First-principles data

Compound; Space group; Case; observed; Functional; Remark; Result
BaSiCl₅F; #107; -; -; AM05; -; electron band mass 0.79 m_0
ordered In₀.₂Ga₀.₈P₀.₄As₀.₆; #160; -; -; AM05; -; calculated E_gap 0.6 eV
K2TlTaSe4; I-42m; -3.6% biaxial strain in the (001) plane; -; r²SCAN; -; average volume per atom 30 Å^3/atom
Pd2Au; Immm; -; -; AM05; -; "density of states within about 0.2 eV of the Fermi energy 1.503 states/eV per atom; average band velocity magnitude at E_F 2.694 10⁵ m/s"
RuTi₂Si₂; #12; -; -; PBEsol; -; average volume per atom 14 Å^3/atom
CaRbSbI₆; #149; (0001) in-plane biaxial strain of +0.75%; -; SG4; -; calculated minimum direct band gap 2.677 eV
IrLiTe₂; #166; -; -; LDA; -; calculated minimum direct band gap 0.766 eV
cubic PbBaO₃; -; -; -; PBEsol; -; highest zone-center phonon frequency of the computed cell 654.8 cm-1
RuMoVTa; #216; -; -; PBEsol+SOC; -; calculated E_gap 0.0 eV
Ru₃CN₂; #38; -; -; HSE06; -; calculated E_gap 0.0 eV
Al₂GaBN₄; #121; P = 9 GPa; -; LDA; -; calculated E_gap 3.1 eV
Ag₂KSbSe₄; #121; -; -; optB88-vdW; doubtful: it includes the strain energy of another functional's geometry; enthalpy of formation -0.3 eV/atom
Cu; -; shear strain of +1.8% between the [001] and [110] directions; unstrained Cu (Fm-3m): plasma energy 9.3 eV (bulk, Drude parameter); r²SCAN; -; "density of states within about 0.2 eV of the Fermi energy 0.286 states/eV per atom; average band velocity magnitude at E_F 11.39 10⁵ m/s; unscreened plasma energy averaged over polarisation directions 9.295 eV; orientationally averaged ρλ figure of merit 6.532 10⁻¹⁶ Ω m²; strain energy E_s 0.988 meV per atom; shear stress τ 1.615 GPa"
Be2Zn4Se4STe; P1; -; -; r²SCAN; -; electron band mass 0.21 m_0
AlNiMoNb; #216; -; -; PET-OMat-S (machine-learned potential); -; average volume per atom 15 Å^3/atom
ordered Hg₀.₅Cd₀.₅S₀.₅Te₀.₅; #160; -; -; HSE06; -; enthalpy of formation -0.4 eV/atom